Calculated properties

hexagonal Hf3Ru3Ge2P (P-62m) was studied in DFT-r2SCAN, where its mass per unit volume equals 11.89 g/cm3, its energy relative to competing phases equals 22 meV/atom, its E_coh equals 6.36 eV atom⁻¹ and its electronic density of states at the Fermi level N(EF) equals 0.47 per eV per atom.